Calculated properties

* CCHC adsorbed on O-precovered Ru(0001) with 9.8 O atoms per nm², cell cross-section 1.02 nm^2: rev-vdW-DF2 (remark: this method missed its lab check on clean surfaces) E_f (vs. CH4(g), H2(g)) 4.41 eV, coverage-induced change in adsorption energy from the clean surface (positive if weaker) 1.14 eV